DD-RSH-CAM predicts that a S vacancy in LaGaOS<sub>2</sub> [#57] (Wyckoff position 4d (0.34, 0.51, 0.25)) (remark: further charges may be stable) has a charge-state transition level (2+/0) referenced to the VBM of 1.89 eV and a charge-state transition level (2+/0) under the CBM of 1.53 eV.
r²SCAN predicts that a dilute Sb solute in CsCl-type RuSi [Pm-3m] (remark: it replaces Si; with a chemical potential of -1.3 eV for the replaced atom) has an enthalpy of solution from the pure element of 1.74 eV.
r²SCAN predicts that the HfBe(010) surface [#63] (outermost layer Hf, subsurface Be) has an average surface stress (f<sub>xx</sub> + f<sub>yy</sub>)/2 (positive in tension) of 2.0 N/m.
r²SCAN+U predicts that the (001) surface of CuNiF4 [P21/c] (ending in F over F and CuNi) has a F surface-atom displacement along the outward normal, referenced to the slab center of -0.12 Å.
HSE06 gives Ti on Al's site in Al2SiTe [I-42d] a charge-state transition level (+/0) referenced to the VBM of 0.34 eV, a charge-state transition level (+/0) under the CBM of 1.24 eV, a charge-state transition level (0/-) referenced to the VBM of 1.25 eV and a charge-state transition level (0/-) under the CBM of 0.33 eV.
HSE06 gives the Ag<sub>2</sub>Ga<sub>2</sub>TeS<sub>3</sub>(001) surface [#5] (outermost layer Ag, subsurface Te, from the bulk band edges) an electron affinity of 3.94 eV.
HSE06 gives the (111) surface of BaCaFeF7 [P2/c] (ending in F over 3 F, from the bulk band edges) an electron affinity of 4.00 eV.
r²SCAN with HSE06 band edges gives a N dopant on a Te site in RhGeTe [#61] a 0–0 transition energy for electron capture starting from charge state 0 of 0.38 eV, a lattice relaxation energy for electron capture by the 0 charge state of 0.50 eV, a mean phonon energy ħω for electron capture at q = 0 of 13 meV, a lower limit on the Huang–Rhys factor for electron capture by a center of charge 0 of 38.2 and a classical activation energy for non-radiative electron capture by a centre of charge 0 of 0.01 eV.
DD-RSH-CAM gives a Mo self-interstitial in 3R-molybdenum(IV) telluride [#160] (remark: further charges may be stable) a charge-state transition level (2+/+) referenced to the VBM of 0.28 eV and a charge-state transition level (2+/+) under the CBM of 0.90 eV.
DD-RSH-CAM gives O vacancy in K3NaTh2O6 [C2/c] (site 8f at 0.15 0.27 0.65) (remark: further charges may be stable) a charge-state transition level (2+/+) referenced to the VBM of 3.67 eV, a charge-state transition level (2+/+) under the CBM of 3.39 eV, a charge-state transition level (+/0) referenced to the VBM of 5.28 eV and a charge-state transition level (+/0) under the CBM of 1.78 eV.
HSE06 predicts that the Rb<sub>2</sub>Be<sub>2</sub>Si<sub>2</sub>O<sub>7</sub>(010) surface [#34] (outermost layer Rb<sub>2</sub>O, subsurface Si, from the bulk band edges) has an electron affinity of -0.65 eV.
RPA+ on HSE06's orbitals gives interstitial Zr diffusion in zinc monoxide (ZnO) (wurtzite, +4 charge state) (remark: In r2SCAN another form that isn't compact lies up to 0.4 eV below the one that the barrier counts from; this method missed its lab check) a migration energy barrier E<sub>m</sub> within the (0 0 1) plane of 1.47 eV.
r²SCAN+U gives the FePtSbO<sub>6</sub>(10-12) surface [#163] (outermost layer 2 O, subsurface 2 O and PtSb) an O surface-atom displacement along the outward normal, referenced to the slab center of 0.02 Å.
r²SCAN+rVV10 with HSE06 band edges gives N_Te in Cu2 Hg1 Se2 Sn1 Te2 [C2] (at the chemical potential limit most favorable to the defect) a charge-state 0 formation energy (E<sub>F</sub> at the VB maximum) of 3.33 eV and a charge-state -1 formation energy (E<sub>F</sub> at the VB maximum) of 3.38 eV.
HSE06 predicts that the C40 moly disilicide(10-10) surface (outermost layer half a plane of Mo, subsurface 2 Si, from the bulk band edges) has an electron affinity of 3.24 eV.
r²SCAN gives the La<sub>2</sub>TeF<sub>4</sub>(0001) surface [#166] (outermost layer F, subsurface F and La) a calculated E<sub>g</sub>,surf of 2.40 eV.
r²SCAN with HSE06 band edges gives H in an interstitial position in 3C-carborundum a charge-state transition level (+/-) referenced to the VBM of 1.80 eV and a charge-state transition level (+/-) under the CBM of 0.43 eV.
r²SCAN predicts that the BaAl<sub>2</sub>Si<sub>2</sub>(001) surface [#63] (outermost layer half a plane of Ba, subsurface Si) has an average surface stress (f<sub>xx</sub> + f<sub>yy</sub>)/2 (positive in tension) of 1.5 N/m.
r²SCAN gives the ZnRhF<sub>6</sub>(0001) surface [#148] (outermost layer half a plane of Zn, subsurface 3 F) a local magnetic moment of the topmost Rh atoms of 0.54 μ_B.
r²SCAN gives the UV<sub>2</sub>Al<sub>20</sub>(110) surface [#227] (outermost layer half a plane of VAl, subsurface 2 Al) an electron work function of 4.25 eV.
r²SCAN+rVV10 predicts that a configurationally random alloy of PdSSe [#61] has a mixing enthalpy of 11.6 meV atom⁻¹, a ΔH<sub>mix</sub>/[x(1 − x)] of 0.070 eV per shared site, a density ρ of 5.85 g/cm3 and a departure of the cell volume from Vegard's law (positive if larger) of 0.6 %.
When Ca(H2PO4)2·H2O (P-1) is measured, the formation enthalpy is -3418 kJ/mol for Ca(H2PO4)2(H2O) (298 K). r²SCAN+rVV10 gives Ca(H2PO4)2·H2O [P-1] a ΔH<sub>f</sub> of -1.94 eV per atom.
r²SCAN+rVV10 predicts that the anti-Ruddlesden-Popper Sr<sub>4</sub>P<sub>2</sub>O(110) surface (outermost layer half a plane of Sr, subsurface Sr<sub>2</sub>P<sub>2</sub>O) has an E<sub>surf</sub> of 0.73 J/m^2.
r²SCAN+rVV10 gives luzonite-type In3GaAs4 [P-43m] an energy above the hull (EAH) of 15 meV atom⁻¹, an E<sub>coh</sub> per atom of 3.27 eV per atom and a density ρ of 5.56 g/cm3.